Within CCSD(T)-corrected RPA+rSE//r2SCAN+rVV10, RuCp2 adsorbed on α-quartz SiO2(0001) with 9.7 geminal silanols per nm² (coverage 0.70 per nm², intact) (remark: not checked against measurements; the cluster correction is less sure than usual) is found to have an adsorption energy (negative if bound) of -0.45 eV. Within r2SCAN+rVV10, HfCp2Cl2 adsorbed on Si(100)-(2×1), with one H on each dimer atom (not dissociated, surface concentration 0.85E14 cm-2) (remark: not checked against measurements) is found to have an adsorption energy (negative if bound) of -0.56 eV.